DFT results

Formula  System  Method  Mean Ir-N bond length between added atoms and the substrate [Å]
fcc Ir(110) with one adsorbed N atom per cell  125 Å² surface cell  DFT-r2SCAN  1.83